{"compound": "β-Si3N4", "space_group": "P63/m", "system": "germanium replacing silicon, charge state 0", "method": "r2SCAN meta-GGA", "remark": "such values missed their lab check", "initial-state N 1s ΔBE referenced to the defect-free host (1 atom, distance to defect center 1.8 Å, algebraic minimum over 2 nonequivalent sites at that distance) [eV]": 0.08, "initial-state N 1s core-level binding energy shift relative to the pristine crystal, averaged over 3 atoms at 1.8 Å from the defect center (higher value of 2 inequivalent site types at that distance) [eV]": 0.14, "N 1s binding energy shift relative to defect-free bulk in the initial-state approximation (single atom 3.1 Å from the defect centre) [eV]": 0.10, "N 1s binding energy shift relative to defect-free bulk in the initial-state approximation (single atom 3.3 Å from the defect centre) [eV]": 0.06, "average change in nitrogen 1s binding energy from its perfect-crystal value for 2 atoms 3.4 Å from the defect center (initial-state approximation) [eV]": 0.06}
{"compound": "GaN", "system": "fluorine replacing nitrogen neighboring phosphorus replacing nitrogen, charge state +2", "method": "r2SCAN meta-GGA", "remark": "such values missed their lab check", "average change in nitrogen 1s binding energy from its perfect-crystal value for 2 atoms 3.5 Å from the defect center (initial-state approximation) [eV]": 0.98, "N 1s binding energy shift relative to defect-free bulk in the initial-state approximation (single atom 3.9 Å from the defect centre) [eV]": 0.98, "average change in nitrogen 1s binding energy from its perfect-crystal value for 2 atoms 4.1 Å from the defect center (initial-state approximation) [eV]": 0.92, "average change in nitrogen 1s binding energy from its perfect-crystal value for 2 atoms 4.5 Å from the defect center (initial-state approximation) [eV]": 0.88}
{"compound": "AlN", "system": "hydrogen interstitial defect, charge state -1", "method": "r2SCAN meta-GGA", "remark": "such values missed their lab check", "nitrogen 1s initial-state chemical shift in binding energy, referenced to the perfect lattice and averaged over the 3 atoms in the lower-valued of 2 distinct sets lying 2.3 Å from the centre of the defect [eV]": -0.91, "initial-state N 1s core-level binding energy shift relative to the pristine crystal, averaged over 3 atoms at 2.3 Å from the defect center (higher value of 2 inequivalent site types at that distance) [eV]": -0.64}
{"compound": "BN", "space_group": "F-43m", "system": "Cu on B's site, charge -2", "method": "r2SCAN meta-GGA", "remark": "such values missed their lab check", "average change in nitrogen 1s binding energy from its perfect-crystal value for 4 atoms 1.8 Å from the defect center (initial-state approximation) [eV]": -2.87}